r2SCAN meta-GGA run on Cu₃Sn (Pmmn, orthorhombic), D0a structure, axes b < c < a, in tension along [100], other stresses relaxed finished: minimum Cu–Cu distance at maximum stress among atoms that are neighbors in the unstrained crystal = 2.58 angstrom, maximum Cu-Cu distance at maximum stress among pairs that are neighbors at zero strain = 3.11 angstrom, shortest Cu–Sn bond length at peak stress among bonds present in the unstrained crystal = 2.69 angstrom, length of the longest original Cu–Sn bond at the stress maximum = 3.01 angstrom